{"formula": "Zr4VWN6", "sg": "C2/m", "xc": "r²SCAN", "remark": "not the ground state", "density of states N(E) averaged over approximately E_F ± 0.4 eV [states/eV per atom]": 0.272, "near-E_F spin polarization [%]": 25.03, "Γ-point frequency of the computational cell's topmost phonon branch [cm^-1]": 577.2, "maximum local spin moment [μB]": 2.006}
{"formula": "monoclinic Al2 As1 B2 Bi3", "sg": "#5", "xc": "r²SCAN", "average nearest-neighbor distance at the 4-coordinate Al site [angstrom]": 2.673}
{"formula": "monoclinic Br2 Cl1 Y1", "sg": "#12", "xc": "r²SCAN+D3(BJ)", "remark": "without LO-TO splitting", "top zone-centre optical mode [cm^-1]": 262}
{"formula": "tetragonal Cs2 Hg1 Se4 Si1", "sg": "#82", "xc": "HSE06", "crystallographic density D_x [g/cm³]": 4.907, "⟨d_NN⟩ [angstrom]": 2.680, "lattice parameter a [angstrom]": 7.825, "c lattice constant [angstrom]": 8.957, "average nearest-neighbor distance at the 4-coordinate Si site [angstrom]": 2.288}
{"formula": "rhombohedral Mg1 Rh5", "sg": "#155", "case": "at 6 GPa", "xc": "PET-OMAD-S (machine-learned potential)", "lowest optical-branch frequency at the BZ center (negative for an imaginary mode) [cm^-1]": 126.8}
{"formula": "rhombohedral Cd1 Pb4 Se2 Te3", "sg": "#160", "xc": "PBEsol", "remark": "doubtful", "κ_L perpendicular to c at room temperature [W/(m·K)]": 0.978, "lattice thermal conductivity parallel to c (300 K) [W/(m·K)]": 0.988}
{"formula": "PdIn", "sg": "Pm-3m", "case": "+1.5% uniaxial strain along [111]", "xc": "PBEsol", "density of states N(E) averaged over approximately E_F ± 0.2 eV [states/eV per atom]": 0.352, "Fermi-surface average of v_F [10⁵ m/s]": 9.916, "total energy per atom referenced to zero strain [meV per atom]": 1.545, "σ (uniaxial, tension positive) [GPa]": 2.126}
{"formula": "orthorhombic Nb4 Se1 Te1", "sg": "#74", "xc": "LDA (VWN)", "remark": "doubtful: it includes the strain energy of another functional's geometry", "E_mix (ref. Nb2Se and Nb2Te, both P4/nmm) [meV per atom]": -1.491}
{"formula": "tetragonal Fe1 O4 Ta1", "sg": "#119", "xc": "r²SCAN", "maximum local spin moment [μB]": 3.952, "experimental value": "Fe1 O4 Ta1 (P42/mnm): ordered moment 2.96 μB (for Fe, 77 K)"}
{"formula": "cubic F6 Ir1 Na1 Tl2", "sg": "#225", "xc": "PBEsol", "remark": "doubtful", "hole effective mass m_h* harmonically averaged over directions [mₑ]": 6.334}
{"formula": "ScTe", "sg": "P-6m2", "xc": "r²SCAN", "density of states N(E) averaged over approximately E_F ± 0.2 eV [states/eV per atom]": 1.339, "Fermi-surface average of v_F [10⁵ m/s]": 2.576, "direction-averaged Drude plasma frequency [eV]": 3.511, "Drude plasma frequency for light polarized in the basal plane [eV]": 3.587, "c-axis unscreened plasma energy [eV]": 3.355, "(ρλ)_avg over directions [10⁻¹⁶ Ω m²]": 12.41}
{"formula": "monoclinic Ba1 Ca1 O5 Sr3", "sg": "#8", "xc": "HSE06", "theoretical band gap E_g [eV]": 4.11}
{"formula": "monoclinic C2 N2 Ni1 S2", "sg": "#12", "xc": "BEEF-vdW", "magnetization M [Bohr magnetons per atom]": 0.29}
{"formula": "tetragonal Co2 Cu1 Hf1", "sg": "#123", "case": "lattice parameters set to HfRh2Cu values", "xc": "r²SCAN", "density of states N(E) averaged over approximately E_F ± 0.2 eV [states/eV per atom]": 0.509, "Fermi-surface average of v_F [10⁵ m/s]": 2.816, "maximum local spin moment [μB]": 0.895}
{"formula": "orthorhombic N4 Ti1 Y3", "sg": "#65", "case": "lattice parameters set to Y3ZrN4 values", "xc": "rev-vdW-DF2", "density of states N(E) averaged over approximately E_F ± 0.2 eV [states/eV per atom]": 0.224}
{"formula": "tetragonal Cd1 K2 S4 Sn1", "sg": "#82", "xc": "WC", "remark": "doubtful: it includes the strain energy of another functional's geometry", "formation enthalpy [eV atom⁻¹]": -0.86}
{"formula": "rhombohedral Ba1 Pb1 S1 Se1", "sg": "#160", "xc": "PET-OMAD-S (machine-learned potential)", "lowest optical-branch frequency at the BZ center (negative for an imaginary mode) [cm^-1]": 44.85}
{"formula": "monoclinic Ac1 Rb2 S4 Y1", "sg": "#10", "xc": "LDA", "theoretical band gap E_g [eV]": 2.30}
{"formula": "monoclinic Ba1 O3 Se1", "sg": "#11", "xc": "PBEsol", "remark": "without LO-TO splitting", "top zone-centre optical mode [cm^-1]": 781}
{"formula": "orthorhombic Fe1 Ni4", "sg": "#71", "case": "ε_biax = +3% in the (100) plane, all other strains zero", "xc": "PBEsol", "magnetization M [Bohr magnetons per atom]": 1.05, "experimental value": "unstrained Fe0.2Ni0.8 (alloy, Fm-3m): saturation moment per atom 1.04 μB"}
{"formula": "WNi4", "sg": "I4/m", "case": "+1% uniaxial strain along [100]", "xc": "optB88-vdW", "theoretical band gap E_g [eV]": 0.00}
{"formula": "LaRhF6", "sg": "R-3", "xc": "PBEsol", "lowest optical-branch frequency at the BZ center (negative for an imaginary mode) [cm^-1]": 73.89, "mean high-frequency relative permittivity": 2.690, "directionally averaged long-wavelength refractive index": 1.640}
{"formula": "monoclinic Mg2 Ni1", "sg": "#12", "xc": "LDA", "theoretical band gap E_g [eV]": 0.00}
{"formula": "orthorhombic Al2 Ga1 P1 Sb2", "sg": "#44", "xc": "PET-MAD-S 1.6 (machine-learned potential)", "average volume per atom [Å^3/atom]": 26.1}
{"formula": "tetragonal Al1 Pd1 Rh1 Zn1", "sg": "#99", "case": "at 12 GPa", "xc": "HISS", "lowest optical-branch frequency at the BZ center (negative for an imaginary mode) [cm^-1]": 143.5}
{"formula": "trigonal Al8 La1 Sc3", "sg": "#156", "xc": "MACE-MPA-0 (machine-learned potential)", "bulk modulus K [GPa]": 84}
{"formula": "rhombohedral As2 Ga4 In1 P3", "sg": "#160", "case": "uniaxial ε_[11-20] = +1.5%, ε_⊥ = 0", "xc": "PBEsol", "theoretical E_g (direct) [eV]": 0.584}
{"formula": "MgLaAg2Cu2", "sg": "P-3m1", "xc": "PET-MAD-S 1.6 (machine-learned potential)", "bulk modulus K [GPa]": 74}
{"formula": "tetragonal Fe1 Ni3", "sg": "#123", "xc": "PBEsol+SOC", "remark": "not the ground state", "density of states N(E) averaged over approximately E_F ± 0.4 eV [states/eV per atom]": 1.329, "maximum local spin moment [μB]": 2.850, "maximum on-site orbital magnetic moment (absolute value) [μB]": 0.062, "experimental value": "Fe1 Ni3 (Cu3Au type (L1_2), Pm-3m): ordered moment 2.97 μB (for Fe, 298 K, neutron diffraction and magnetization)"}
{"formula": "rhombohedral Au1 C1 N1 S1", "sg": "#160", "xc": "PBEsol", "average volume per atom [Å^3/atom]": 20.6}
{"formula": "orthorhombic Ag1 Ga2 In1 La1", "sg": "#44", "xc": "PET-OMAD-S (machine-learned potential)", "remark": "without LO-TO splitting", "top zone-centre optical mode [cm^-1]": 224}
{"formula": "orthorhombic Cd5 S3 Se1 Te1", "sg": "#44", "xc": "EV93", "remark": "doubtful", "mean high-frequency relative permittivity": 5.962, "directionally averaged long-wavelength refractive index": 2.442}